Calculated properties

With MACE-MPA-0 (machine-learned potential), we obtain for Sr4PbTe5 (space group I4/m) a cell volume per atom of 37.4 Å3/atom. With r²SCAN+D3(BJ)-ATM, we obtain for K2CdSnS4 (space group I-4) (at 2 GPa) a cell volume per atom of 26.1 Å3/atom. Calculations on Ir2RhP3I5Cl (space group Cm, no. 8) with HSE06+D3(BJ) yield a cell volume per atom of 23.6 Å3/atom. Calculations on Sc4Zn3Si (space group R-3m, no. 166) with PET-MAD-S 1.6 (machine-learned potential) yield a cell volume per atom of 18.2 Å3/atom. With HSE06 hybrid DFT, we obtain for ScSn (space group Cmcm, no. 63) a cell volume per atom of 23.6 Å3/atom. With r²SCAN+D3(BJ)-ATM, we obtain for MgAcGeBr (space group R-3m, no. 166) a cell volume per atom of 30.8 Å3/atom. With DFT (PBEsol), we obtain for PdNi2Sn (space group P4/mmm) a cell volume per atom of 13.6 Å3/atom. Calculations on HgZnSn2Sb4 (space group I-4, no. 82) (P = 4.5 GPa) with Hartree-Fock+SOC yield a cell volume per atom of 32.1 Å3/atom. Calculations on Be2PbS3 (space group P-3m1, no. 164) with r2SCAN meta-GGA yield a cell volume per atom of 16.4 Å3/atom. Calculations on MgCd2S2Se (space group Imm2, no. 44) with r2SCAN meta-GGA yield a cell volume per atom of 25.6 Å3/atom. Calculations on Rb2Li2ThO4 (space group C2/m) with r²SCAN+D3(BJ) yield a cell volume per atom of 15.8 Å3/atom. With r²SCAN+D3(BJ)-ATM, we obtain for InGaAl3P5 (space group Imm2, no. 44) a cell volume per atom of 21.2 Å3/atom.